{"compound": "orthorhombic Mn3AuZn2 intermetallic", "space_group": "Cmmm, No. 65", "system": "-0.8% uniaxial strain along [001]", "method": "GGA-PBEsol", "mean atomic volume [Å^3/atom]": 14}
{"compound": "tetragonal sodium indium oxide NaInO2", "space_group": "P4mm, No. 99", "method": "SCAN", "remark": "doubtful", "DOS near EF (about ±0.2 eV) [states/eV per atom]": 0.095}
{"compound": "SiC", "space_group": "P-6m2", "system": "+3.6% biaxial strain in the (0001) plane", "method": "rev-vdW-DF2", "average electron effective mass [m_0]": 0.35, "experiment": "unstrained SiC (α, wurtzite, P63mc): electron mass = 0.6 m_e"}
{"compound": "monoclinic hafnium titanium oxide HfTiO4", "space_group": "Pc, No. 7", "method": "SevenNet-l3i5 (machine-learned potential)", "mean atomic volume [Å^3/atom]": 11}
{"compound": "rhombohedral scandium indium oxide ScInO3", "space_group": "R3c, No. 161", "system": "-1% biaxial strain in the (10-10) plane", "method": "MACE-MPA-0 (machine-learned potential)", "remark": "without LO-TO splitting", "maximum zone-center phonon frequency (no LO-TO splitting) [cm^-1]": 615}
{"compound": "monoclinic silver bismuth oxide AgBiO2", "space_group": "C2/m, No. 12", "system": "+1.2% uniaxial strain along [001]", "method": "GGA-PBEsol", "calculated minimum direct energy gap [eV]": 1.929}
{"compound": "trigonal Nb2 S1 Se3", "space_group": "P3m1, No. 156", "method": "vdW-DF-cx", "DOS near EF (about ±0.2 eV) [states/eV per atom]": 0.933}
{"compound": "trigonal gallium aluminum nitride GaAl3N4", "space_group": "P3m1, No. 156", "system": "-0.8% uniaxial strain along [0001]", "method": "LAK", "mean atomic volume [Å^3/atom]": 11}
{"compound": "orthorhombic Ge1 O8 Si2 Sn1", "space_group": "Pmmm, No. 47", "method": "r²SCAN", "average electron effective mass [m_0]": 0.33}
{"compound": "LaBiAl2O6", "space_group": "I-42m", "method": "GGA-PBEsol", "cell length a [Å]": 5.311, "unit cell dimension c [Å]": 7.610, "D_calc [g/cm^3]": 7.702, "average nearest-neighbor distance [Å]": 2.016}
{"compound": "BaCaTiO4", "space_group": "I4mm", "method": "rigid-ion Morse (force field)", "B0 [GPa]": 107}
{"compound": "orthorhombic Ge1 O3 Pb1", "space_group": "Cmcm, No. 63", "method": "PBE+D3(BJ)", "formation enthalpy [eV/atom]": -1.4}